{"formula": "freestanding polar orthorhombic (Pmn2_1) HfO2 (101) slab with 6 cation layers", "case": "orientation given for a 3.4 × 5.1 × 3.8 Å bulk cell, uncapped, face labels follow the film's initial, as-cut polarization", "xc": "r2SCAN+rVV10", "remark": "not checked against measurements; the film left that phase as it relaxed, and what it became depends on the search", "surface excess energy per unit area relative to the parent crystal, averaged over both sides [J/m^2]": 1.624, "relative energy ΔE referenced to monoclinic P21/c bulk [meV per cation]": 551.4, "electron potential energy in vacuum outside the positive polar surface minus that outside the negative one [eV]": 0.00}
{"formula": "unsupported 7-cation-layer (011) slab cleaved from ferroelectric o-Hf0.5Zr0.5O2 (Pca21)", "case": "clean slab, c as the polar axis, Hf layers alternating with Zr layers", "xc": "LDA on r2SCAN+rVV10 geometries", "remark": "not checked against measurements; includes the effect of the field from its faces' net charge; it may have no barrier to the lower form; only metastable", "surface excess energy per unit area relative to the parent crystal, averaged over both sides [J/m^2]": 1.906, "relative energy ΔE referenced to monoclinic P21/c bulk [meV per cation]": 680.2}
{"formula": "substrate-free ZrO2 film 8 cation layers thick, cut parallel to the (100) plane of the tetragonal P42/nmc crystal", "case": "hkl for a 3.6 × 3.6 × 5.2 Å cell, ε_biax = +3%, bare", "xc": "LDA on r2SCAN+rVV10 geometries", "remark": "not checked against measurements; the film left that phase as it relaxed, and what it became depends on the search", "(E_slab − N·E_bulk)/(2A), with E_bulk at the same strain as the slab [J/m^2]": 1.414, "energy above the unstrained bulk P21/c phase [meV per cation]": 589.3, "magnitude of the vacuum-level offset between the two faces [eV]": 0.00}